Computed values

| Crystal | System | Method | Remark | Isotropic hyperfine interaction with the ²⁹Si nucleus [MHz] | ²⁹Si anisotropic hyperfine parameter b (with A∥ = a + 2b) [MHz] |
|---|---|---|---|---|---|
| Si | C–C complex (C(i)–C(Si)), charge -1, spin 1/2, about C2v symmetry, nucleus: Si with 4 Si at 2.34 to 2.36 Å, 3.43 Å from the atom with the most spin, mean of 4 alike | PBEsol on HSE06 geometries | the isotropic part lacks core polarization | -27.9 | -3.30 |